At the r2SCAN meta-GGA level, an ordered alloy with C on 1 of 8 Ga sites in GaAs (F-43m) (neutral Ga7CAs8 cell of symmetry F-43m, in tension along [111], other stresses relaxed) (remark: the structure may change to another form before the highest stress; run without spin, though a magnetic state lies lower at the highest stress) shows a shortest interatomic distance d(C–As) at the highest stress for pairs that were neighbours before straining of 1.97 Å, a length of the longest original C–As bond at the stress maximum of 4.02 Å, a shortest interatomic distance d(Ga–As) at the highest stress for pairs that were neighbours before straining of 2.36 Å and a length of the longest original Ga–As bond at the stress maximum of 2.96 Å.